r2SCAN meta-GGA gives KSe₃SrY [Cmcm, No. 63] (remark: doubtful: the cell's symmetry or starting geometry may have kept it from a lower structure) a theoretical min. direct gap of 2.591 eV. DD-r2SCANH predicts that C₆H₁₄O₅ [C2, No. 5] has a theoretical min. direct gap of 10.23 eV. HSE06 hybrid DFT predicts that Bi₂O₂Se₃Sr₂ [C2/m, No. 12] (+3% biaxial strain parallel to (001), zero out-of-plane strain) has a theoretical min. direct gap of 1.762 eV, an energy difference ΔE with respect to the unstrained lattice of 12.73 meV/atom and an average in-plane normal stress (+ tensile, − compressive) of 2.494 GPa. HSE06 hybrid DFT predicts that Ag₂CdGeS₃Se [Cm, No. 8] has a theoretical min. direct gap of 1.414 eV.